anti-NiAs-type NbN, +3% strain applied along the [0001] axis | r2SCAN | density of states N(E) averaged over approximately EF ± 0.2 eV: 0.179 states/eV per atom | average electron speed at the Fermi level: 3.687 10⁵ m/s | strain energy Es: 17.51 meV atom⁻¹ | σ_uniaxial (tensile > 0): 17.19 GPa
Hf2PdPtGeSi [#25] | PET-OMat-S (machine-learned potential) (remark: without LO-TO splitting) | maximum zone-center phonon frequency (no LO-TO splitting): 277 cm^-1
Ta4SeTe, sheet | PBE | density of states N(E) averaged over approximately EF ± 0.2 eV: 0.723 states/eV per atom
CaPd2Ge2 [#139], +3% (001) biaxial strain, out-of-plane dimension fixed | PET-OMAD-S (machine-learned potential) | strain energy Es: 17.28 meV atom⁻¹ | mean in-plane normal stress in the tension-positive convention: 4.587 GPa
WMo2Ni2 [#12], uniaxial ε_[100] = +2%, ε⊥ = 0 | PET-OMat-S (machine-learned potential) | strain energy Es: 6.573 meV atom⁻¹ | σ_uniaxial (tensile > 0): 7.366 GPa
fcc Co | PBE | magnetic moment: 1.63 μB/atom [experiment: saturation moment per atom = 1.74 μB (fcc, saturation magnetization)]
Cd6TeS3Se2 [#8], under biaxial strain of -0.5% in the (001) plane | r2SCAN | unit cell dimension a: 15.80 angstrom | b lattice parameter: 4.284 angstrom | lattice constant c: 10.26 angstrom | ρ: 5.236 g cm⁻³ | average nearest-neighbor distance: 2.597 angstrom | smallest first-neighbour distance of sulfur: 2.549 angstrom
ordered Hf0.5Ti0.5Te2 [#7] | PET-MAD-S 1.6 (machine-learned potential) | isotropic shear modulus μ (Hill approximation): 25.31 GPa | VRH-averaged elastic modulus E: 67.01 GPa | Poisson's ratio from the Hill-averaged bulk and shear moduli: 0.324 | polycrystalline longitudinal sound velocity: 3.630 km s⁻¹ | transverse elastic wave velocity in the polycrystal: 1.854 km s⁻¹ | elastic-constant Debye temperature TD: 204.4 K